Computed values

| Crystal | Space group | Theory | K0 [GPa] |
|---|---|---|---|
| rhombohedral BaCaO6Ti2 | R3 | MACE-MPA-0 (machine-learned potential) | 117 |
| Sr2TiAlO6 | Fm-3m | DFT-PBEsol | 173 |
| trigonal Al3As2BN2 | P3m1 | MACE-MPA-0 (machine-learned potential) | 113 |
| HfTiRh6 | P4/mmm | DFT-PBEsol | 253 |
| Ca4Ag3AuP4 | Imm2 | PET-MAD-S 1.6 (machine-learned potential) | 65 |
| cubic GaMgNiRu | F-43m | HISS | 168 |
| trigonal MoN2W | P3m1 | DFT-HSE06 | 309 |
| orthorhombic Ag2CuSn | Imm2 | PET-OMat-S (machine-learned potential) | 81 |
| triclinic CdMgSSe4TeZn4 | P1 | DFT-PBEsol | 58 |
| cubic CuInMgPt | F-43m | DFT-PBEsol | 124 |
| triclinic Ag2BGaSe3Te | P1 | DFT-r2SCAN | 51 |
| tetragonal Cd3FeSe4 | P-42m | MACE-MPA-0 (machine-learned potential) | 42 |
| orthorhombic AlCu2Sn3 | Fmm2 | PET-OMat-S (machine-learned potential) | 62 |
| orthorhombic O4WZr | Imm2 | DFT-PBEsol | 130 |
| rhombohedral Mg2O6SnTi | R3 | DFT-PBEsol | 158 |
| tetragonal Bi4MgZn3Zr4 | I4mm | DFT-PBEsol | 71 |